Simulation summary

N8 Si5 Sn1 in R3̄m, rhombohedral by PBEsol -> elastic Debye temperature θ_D 1040 K